First-principles data

Crystal & Space group & System & Theory & Remark & Result \\
\hline
ordered CdSe$_{0.5}$Te$_{0.5}$ & R3m & - & HSE06 & - & computed electronic band gap 1.0 eV \\
Cd$_2$Sn$_2$As$_2$BiSb & C2 & under uniaxial strain of +2.4% in the [100] direction & r2SCAN & doubtful: the gap is so narrow that the bands may be crossed or inverted & computed lowest direct bandgap 0.040 eV \\